Calculated properties

According to r²SCAN+rVV10, the reaction O-H* + MgCp2 → O-Mg(C5H5)* + CpH (first ligand exchange) on hydroxylated m-HfO₂(001) with 7.6 bridging OH groups per nm² (surface supercell of 1.06 nm²) has a Bader charge on the reacting Mg atom in the transition state of 1.74 e.